Calculations on tetragonal Ag₂USi₂ (space group #129) with GGA-PBEsol yield a ΔH_f of 0.09 eV atom⁻¹.